DFT results

At the HSE06@PBE level, the GaAlPSb (112̄0) surface in R3m (slab thickness = 4.1 Å) shows an E_vac − E_CBM of 3.42 eV. At the PBE level, the (11-20) surface of InAlNSb in P3m1 (3.9 Å film) shows an E_vac − E_CBM of 3.51 eV. According to PBE+D3, the Cd₃HgS₂Se₂ (0 1 0) surface in Cm (slab thickness = 4.3 Å) has an E_vac − E_CBM of 3.88 eV. According to PBE+D3(BJ), the (010) surface of Li2GaAlO4 in C2/m (7.1 Å film) has an E_vac − E_CBM of 3.10 eV. At the PBEsol level, the BSbO₄ (1 1 0) surface in I4₁/amd (slab thickness = 8.9 Å) shows an E_vac − E_CBM of 6.58 eV. According to rev-vdW-DF2, an isolated sheet of GeBi₂Se₂Te₂ in R3m (1 ML) (remark: doubtful) has an E_vac − E_CBM of 4.63 eV. At the HSE06 level, an isolated sheet of tungsten ditelluride (biaxial strain ε_∥ = -0.75%) shows an E_vac − E_CBM of 3.33 eV. According to revPBE+D3(BJ), the rutile germanium dioxide (1 0 0) surface (slab thickness = 11.1 Å) has an E_vac − E_CBM of 6.16 eV. According to PBEsol, the Ga₂InP₂As (0 1 0) surface in Imm2 (slab thickness = 12.0 Å) has an E_vac − E_CBM of 4.47 eV. At the PBE0@PBE level, a sheet of SnGeSe2 in Pmc21 (2 layers) (remark: doubtful) shows an E_vac − E_CBM of 3.45 eV. At the HSE06@PBE level, the α-calcium hydride (0 1 0) surface (slab thickness = 8.8 Å) shows an E_vac − E_CBM of 0.88 eV. At the LDA level, an isolated sheet of HfSnS₄ in P2/m (1 ML) shows an E_vac − E_CBM of 6.54 eV. At the LAK level, an isolated sheet of SnSb₂Te₄ in R3̄m (2L) shows an E_vac − E_CBM of 4.14 eV. According to PBEsol, the bismuth oxyselenide (1 0 1) surface in I4/mmm (slab thickness = 7.4 Å) has an E_vac − E_CBM of 3.09 eV. At the PBE level, the YSc₂InN₄ (1 0 0) surface in I4̄m2 (slab thickness = 4.6 Å) shows an E_vac − E_CBM of 2.56 eV. According to LDA, the (11-20) surface of GaAlP2 in P3m1 (3.9 Å film) has an E_vac − E_CBM of 4.05 eV. According to r2SCAN, the (010) surface of Ta2O5 in Cmmm (19.7 Å film) has an E_vac − E_CBM of 4.59 eV. Experimentally, Ta2O5 (phase not stated) has an electron affinity of 3.2 eV. At the PBEsol level, the GaAlN₂ (1 0 0) surface in P4̄m2 (slab thickness = 7.9 Å) shows an E_vac − E_CBM of 3.78 eV. According to PBEsol, the SnSiO₄ (0 1 0) surface in Cmmm (slab thickness = 12.9 Å) has an E_vac − E_CBM of 5.82 eV. According to PBE, an isolated sheet of 1T-platinum diselenide in P3̄m1 (1 ML) has an E_vac − E_CBM of 4.32 eV. According to PBE0@PBE, the gallium phosphate (1 0 0) surface in I4̄ (slab thickness = 9.9 Å) has an E_vac − E_CBM of 4.32 eV. According to PBEsol, the yttrium tantalate (1 0 0) surface in P2₁ (slab thickness = 10.2 Å) has an E_vac − E_CBM of 3.80 eV. According to LDA, the chalcopyrite-type NaPN₂ (1 1 0) surface (slab thickness = 8.8 Å) has an E_vac − E_CBM of 2.62 eV. According to PBE, the CaMg₂Sb₂ (101̄1) surface in P3̄m1 (slab thickness = 10.6 Å) has an E_vac − E_CBM of 3.85 eV.